DFT results

With PBE, we obtain for Sc3Pb (space group Pm-3m) a ΔH_f of -0.28 eV per atom.
Calculations on AuVF₆ (space group P2/m) with r2SCAN+U yield a ΔH_f of -2.21 eV per atom.
With PBE, we obtain for Sc₂Zr₃AgSb₃ (space group P6₃/mcm) a ΔH_f of -0.64 eV per atom.
With r2SCAN, we obtain for RbCu₂TaSe₄ (space group Ama2) a ΔH_f of -0.88 eV per atom.
Calculations on Cs2Be2PtSe4 (space group C2/m) with r2SCAN yield a ΔH_f of -1.02 eV per atom.
With r2SCAN, we obtain for NaBaFe2O6 (space group P4/mmm) a ΔH_f of -1.74 eV per atom.
Calculations on ZrIrTe (space group P4/nmm) with r2SCAN+rVV10 yield a ΔH_f of -0.76 eV per atom.
Calculations on MgAgGe (space group P4/nmm) with PBE yield a ΔH_f of -0.11 eV per atom.
Calculations on LiOH·4H2O (space group P1) with r2SCAN+D4 yield a ΔH_f of -1.16 eV per atom.
With PBE, we obtain for CaZnSbF (space group P4/nmm) a ΔH_f of -1.71 eV per atom.
Calculations on RbSnSb (space group Imm2) with r2SCAN+rVV10 yield a ΔH_f of -0.37 eV per atom.
With r2SCAN, we obtain for UIr₂Ge₂ (space group P4/nmm) a ΔH_f of -0.65 eV per atom.
Calculations on Cs₂TeO₄ (space group Pnma) with r2SCAN yield a ΔH_f of -1.53 eV per atom.
Calculations on HgB₂O₃F (space group P3̄) with r2SCAN+rVV10 yield a ΔH_f of -2.21 eV per atom.
With r2SCAN+U, we obtain for brownmillerite Sr₂FeScO₅ a ΔH_f of -3.01 eV per atom.
Calculations on SnGeSe₂ (space group Pmc2₁) with PBE yield a ΔH_f of -0.33 eV per atom.
With PBE, we obtain for Li₃AgI₄ (space group Pmn2₁) a ΔH_f of -1.00 eV per atom.
With r2SCAN+rVV10, we obtain for β-AgGaO₂ a ΔH_f of -1.36 eV per atom.
Calculations on CuCd₂AlSe₄ (space group I4̄2m) with r2SCANh yield a ΔH_f of -0.80 eV per atom.
With r2SCAN, we obtain for LaPt₄Cd (space group P4/mmm) a ΔH_f of -0.71 eV per atom.
Calculations on PbBiO₂I (space group C2/m) with r2SCAN yield a ΔH_f of -1.22 eV per atom.
Calculations on Li₂MoTcO₆ (space group R3) with r2SCAN yield a ΔH_f of -2.05 eV per atom.
Calculations on Ti2Br (space group P-3m1) with rev-vdW-DF2 yield a ΔH_f of -0.44 eV per atom.
With r2SCAN+rVV10, we obtain for beta-Ag₃SBr a ΔH_f of -0.16 eV per atom.